Simulation summary

r2SCAN gives aluminum monoxycarbide (#33) a frequency of the most intense IR-active phonon of 833 1/cm, a maximum IR mode intensity of 728 km/mol, a sum of infrared (IR) band intensities of 4452 km/mol and a highest infrared-active longitudinal optical mode frequency of 960 1/cm. r2SCAN predicts that Ag2SnF6 (P42/mnm) (remark: has imaginary modes) has a softest phonon mode frequency (negative if unstable) of -32 1/cm, a phonon cutoff frequency of 575 1/cm and a highest zone-centre LO frequency of 575 1/cm.